Calculated properties

r2SCAN predicts that tetragonal strontium beryllium phosphide (SrBe$_2$P$_2$) [#139] has a volume per atom of 17 Å^3/atom.

PET-OMAD-S (machine-learned potential) predicts that TaZr3C2N2 [Cmmm] has a volume per atom of 12 Å^3/atom.

r2SCAN predicts that orthorhombic Mo-Ru-Rh-Pt compound MoRuRhPt [#47] has a resistivity ρ at 300 K of 21 micro-ohm cm.

r2SCAN predicts that Sn3S2Se4 [Cm] (+1% biaxial strain in the (001) plane) has a calculated direct gap E$_g$,dir of 1.090 eV.

PET-OMat-S (machine-learned potential) gives trigonal tantalum titanium nitride (Ta$_3$TiN$_2$) [#156] (remark: without LO-TO splitting) a highest-frequency Γ mode without LO–TO splitting of 562 1/cm.

PBEsol gives orthorhombic Nb-Ga-Pd compound Nb$_2$Ga$_5$Pd [#21] a longitudinal sound speed in the polycrystalline material of 5.295 km s⁻¹, an aggregate shear-wave velocity V$_S$ of 2.846 km s⁻¹ and a θ$_D$ from elastic constants of 379.4 K.

HSE06 predicts that trigonal Ga$_4$N$_3$Sb [#156] has a calculated energy gap of 0.0 eV.

mBJ gives monoclinic HgMgZnS$_2$Se [#6] a m$_h$* (harmonic average over directions) of 0.478 m₀.

SevenNet-0 (machine-learned potential) predicts that IrNiCu [I4mm] has a formation energy per atom of 0.1 eV per atom.

HISS gives monoclinic indium gallium antimonide (InGa$_2$Sb$_3$) [#12] a calculated direct gap E$_g$,dir of 0.718 eV.

EV93 predicts that hexagonal lithium magnesium antimonide (LiMgSb) [#186] (remark: doubtful) has a conduction-band effective mass of 0.43 m₀.

M05-2X predicts that orthorhombic GaAl$_3$PAs$_3$ [#38] has a calculated energy gap of 3.9 eV.

r²SCAN-L predicts that rhombohedral gallium telluride (Ga$_2$Te$_3$) [#166] has a density of states within about 0.2 eV of the Fermi energy of 0.363 states/eV per atom.

SG4 predicts that ordered K₀.₅Rb₁.₅BrClF₂ [Amm2] (remark: doubtful: it includes the strain energy of another functional's geometry) has a mixing enthalpy with respect to Amm2 KRb$_3$Cl$_4$F$_4$ and Amm2 KRb$_3$Br$_4$F$_4$ of -5.079 meV per atom.

LMBJ gives trigonal B$_4$P$_2$AsSb [#156] a conduction-band effective mass of 0.39 m₀.

AFQMC predicts that zinc-blende GaAs [#216] has a cohesive energy of 3.391 eV per atom. Experimentally, it has a cohesive energy of 151.7 kcal/mol (sphalerite, heat of atomization from formation and evaporation heats).